DFT results

Calculations on SrTiF6 (strontium titanium fluoride) (No. 166) with vdW-DF2 yield an energy of formation of -3.93 eV/atom.
With hybrid DFT (HSE06), we obtain for LaMnSb2 (lanthanum manganese antimonide) (No. 129) (in the unit cell of YMnSb2) a theoretical band gap of 0.00 eV.
Calculations on LiScPdGe (lithium scandium palladium germanide) (No. 93) with PET-OMat-S (machine-learned potential) yield a shear modulus (Hill average) of 30.48 GPa, a Young's modulus (Hill average) of 81.35 GPa, a highest zone-centre vibration of the computed cell of 407.0 cm⁻¹, an energy relative to the F-43m order of 264.5 meV/atom, a Poisson's ratio (Hill average) of 0.334 and a longitudinal speed of sound in a polycrystal of 4.610 km/s.
Calculations on an atomically thin sheet of ordered GeS1.5Se0.5 with HSEsol yield a theoretical band gap of 0.80 eV.
With OFR2, we obtain for the Ta-W-Ag compound TaW2Ag (No. 225) a density of states within about 0.2 eV of the Fermi level of 0.905 states/eV per atom.
With r²SCAN+rVV10, we obtain for Ge4SSe3 (Pm) (-1% uniaxial strain along [010]) a volume of 23.1 Å³/atom.
With MS-B86bl, we obtain for HgZn3STe3 (No. 160) ((0001)-plane biaxial strain: +0.75%) a volume of 28.4 Å³/atom.
Calculations on Ag2Ga2Se3S (No. 42) (in the unit cell of In2Ga2Se3S) with hybrid DFT (HSE06) (remark: doubtful: the cells may differ in a second way, such as a distortion that only some of them made, so their differences needn't come from the stated change) yield a theoretical smallest direct gap of 1.617 eV.